Formula  Space group  Case  Theory  Remark  Result
hexagonal magnesium diboride  -  structure optimized with r2SCAN  HSE06 + Boltzmann transport with a constant relaxation time  the same calculation in r2SCAN missed its lab check on Hall coefficients for a constant mean free path  ordinary Hall coefficient R0 at 295 K in a weak field parallel to a (negative for electron-like carriers) -0.528 ×10⁻¹⁰ m³/C; ordinary Hall resistivity per unit field ρH/B at 295 K for weak B along c (negative for electron-like conduction) 2.15 ×10⁻¹⁰ m³/C; direction-averaged ordinary low-field Hall coefficient RH at 295 K (negative for electrons) 0.366 ×10⁻¹⁰ m³/C
Li2PdIn  F-43m  -  PBEsol + Boltzmann transport with electron-phonon scattering  the same calculation in r2SCAN missed its lab check on Hall coefficients for a constant mean free path  low-field ordinary Hall constant at 295 K (positive if hole-like) 0.970 ×10⁻¹⁰ m³/C; Hall mobility limited by electron-phonon scattering at T = 295 K 12 cm² V⁻¹ s⁻¹
TiNi2Cu  Pmmn  r2SCAN cell and atomic positions, with b > c > a  HSE06 + Boltzmann transport with a constant relaxation time  the same calculation in r2SCAN missed its lab check on Hall coefficients for a constant mean free path; so anisotropic that a polycrystal's value can lie far from the mean  ordinary Hall coefficient R0 at 295 K in a weak field parallel to a (negative for electron-like carriers) 2.40 ×10⁻¹⁰ m³/C; ordinary low-field Hall coefficient RH for B ∥ b at 295 K (negative for electrons) -1.05 ×10⁻¹⁰ m³/C; ordinary Hall resistivity per unit field ρH/B at 295 K for weak B along c (negative for electron-like conduction) 0.452 ×10⁻¹⁰ m³/C; direction-averaged ordinary low-field Hall coefficient RH at 295 K (negative for electrons) 0.604 ×10⁻¹⁰ m³/C
HfAg  P4/nmm  -  r2SCAN + Boltzmann transport with electron-phonon scattering  this method missed its lab check on Hall coefficients for a constant mean free path  ordinary Hall coefficient R0 at 295 K in a weak field parallel to a (negative for electron-like carriers) 1.11 ×10⁻¹⁰ m³/C; ordinary Hall resistivity per unit field ρH/B at 295 K for weak B along c (negative for electron-like conduction) 0.697 ×10⁻¹⁰ m³/C; direction-averaged ordinary low-field Hall coefficient RH at 295 K (negative for electrons) 0.971 ×10⁻¹⁰ m³/C; μ_Hall (295 K, e-ph scattering only, from direction-averaged quantities) 5.8 cm² V⁻¹ s⁻¹